Simulation summary

At the DFT (r2SCAN) level, Cs3H2F [Cmmm] shows an electron effective mass m* of 0.51 mₑ.

According to r²SCAN+rVV10, PbSnS2 [Amm2] (on the lattice of PbSnSe2) has a nearest-neighbor distance averaged over all atoms of 2.607 Å and an average distance from the S site to its first coordination shell of 2.894 Å.

According to PBEsol+DMFT, the manganese iron germanide MnFeGe2 [P4/mmm] (-0.75% biaxial strain parallel to (100)) has a max. long-lived d moment (PM state) of 0.706 μ_B, a maximum short-time (τ = 0) d-shell moment of 2.033 μ_B and a quasiparticle mass enhancement 1/Z of 1.655.

According to DD-RSH-CAM, the barium indium oxide Ba3In4O9 [R32] has a calculated energy gap of 3.9 eV.